Calculated properties

crystal  space group  method  mean distance from the Sn site to its 8 nearest neighbours [Å]
PtCo3Sn2Si2  Pm, monoclinic  DFT (r2SCAN)  2.665